First-principles data

compound, space group, case, method, remark, result
Hf4Nb4Mo, I4/mmm, "under uniaxial strain of +2.4% in the [100] direction, other dimensions fixed", optPBE-vdW, -, DOS near E_F (about ±0.2 eV) 1.487 states/eV per atom
D022 NbPd3, I4/mmm, at 4 GPa, TPSS, -, DOS near E_F (about ±0.2 eV) 0.463 states/eV per atom; average electron speed at the Fermi level 4.612 10⁵ m/s
Hf2Ge, I4/mcm, +0.8% biaxial strain in the (110) plane, DFT-r2SCAN, doubtful, DOS near E_F (about ±0.2 eV) 0.366 states/eV per atom
tricopper antimonide (Cu3Sb), P63/mmc, -, DFT-r2SCAN, -, DOS near E_F (about ±0.2 eV) 0.236 states/eV per atom
Ti4IrNi3, R-3m, +1.6% biaxial strain in the (0001) plane, SOGGA, -, DOS near E_F (about ±0.2 eV) 1.252 states/eV per atom; strain energy per atom 5.290 meV/atom; average in-plane stress (σ_xx + σ_yy)/2 (tensile > 0) 4.313 GPa
Te3As4, R-3m, "(0001) biaxial strain, ε_∥ = +2.4%, ε_⊥ = 0", DFT (LDA), -, DOS near E_F (about ±0.2 eV) 0.064 states/eV per atom
Al5PAs4, R-3m, "+3.6% uniaxial strain along [0001], other dimensions held", DFT-r2SCAN, -, DOS near E_F (about ±0.2 eV) 0.319 states/eV per atom; strain energy per atom 10.84 meV/atom; applied uniaxial stress (σ > 0 for tension) 5.466 GPa
YRu2Li3, P6/mmm, -, rev-vdW-DF2, -, DOS near E_F (about ±0.2 eV) 0.796 states/eV per atom; spin polarization near E_F -12.17 %; highest spin magnetic moment among all atomic sites 0.326 μB
D022 NbAl3, I4/mmm, -, v2-sregTM, -, DOS near E_F (about ±0.2 eV) 0.161 states/eV per atom; average electron speed at the Fermi level 2.871 10⁵ m/s
A15 trivanadium silicide, Pm-3n, uniaxially strained by +1.5% along [111], DFT-PBEsol, -, DOS near E_F (about ±0.2 eV) 1.480 states/eV per atom; strain energy per atom 1.513 meV/atom; applied uniaxial stress (σ > 0 for tension) 2.761 GPa
La2Ni2SnSiAs2, P4mm, under biaxial strain of -0.5% in the (001) plane, HISS+SOC, -, DOS near E_F (about ±0.2 eV) 0.400 states/eV per atom
Sc2Fe4SiGeC2, Amm2, -, DFT (LDA), "doubtful: the average over energy may be far from the value at the Fermi level itself, and can even change the other way", DOS near E_F (about ±0.2 eV) 0.909 states/eV per atom
Rh4LiGaGe2, P4/mmm, -, DFT-r2SCAN, -, DOS near E_F (about ±0.2 eV) 0.410 states/eV per atom
InMoIr2, P4/mmm, -, WC+SOC, -, DOS near E_F (about ±0.2 eV) 0.505 states/eV per atom; average electron speed at the Fermi level 5.865 10⁵ m/s
InB2P2Sb, P3m1, on the lattice of GaB2P2Sb, WC, -, DOS near E_F (about ±0.2 eV) 0.153 states/eV per atom
LuNi4Ga2Al, R-3m, under biaxial strain of +0.5% in the (10-10) plane, WC, -, DOS near E_F (about ±0.2 eV) 0.477 states/eV per atom
SnGeTe3, P-31m, -3% biaxial strain in the (0001) plane, MGGAC, -, DOS near E_F (about ±0.2 eV) 0.269 states/eV per atom
δ-Sb2Te, -, sheared by +1.5% between the [11-20] and [1-100] axes, vdW-DF-cx, -, DOS near E_F (about ±0.2 eV) 0.069 states/eV per atom
SnInO4, I-4m2, under biaxial strain of -3.6% in the (110) plane, DFT-r2SCAN, -, DOS near E_F (about ±0.2 eV) 1.083 states/eV per atom; strain energy per atom 11.81 meV/atom; average in-plane stress (σ_xx + σ_yy)/2 (tensile > 0) -3.542 GPa
HfSeTe, C2, -, r2SCAN+rVV10, -, DOS near E_F (about ±0.2 eV) 0.093 states/eV per atom
BaAlBr6, Fm-3m, pressure: 1.5 GPa, MS-B86bl, -, DOS near E_F (about ±0.2 eV) 1.319 states/eV per atom
LaTiAl2O6, P-3m1, -, DFT (LDA), -, DOS near E_F (about ±0.2 eV) 0.433 states/eV per atom; spin polarization near E_F 89.32 %; highest spin magnetic moment among all atomic sites 0.768 μB
Mn4C, Pm-3m, on the lattice of Mn4N, r2SCAN+rVV10, -, DOS near E_F (about ±0.2 eV) 0.913 states/eV per atom; spin polarization near E_F -19.22 %; highest spin magnetic moment among all atomic sites 4.034 μB
Al2W3Ni, C2, pressure: 8 GPa, HSEsol, -, DOS near E_F (about ±0.2 eV) 0.445 states/eV per atom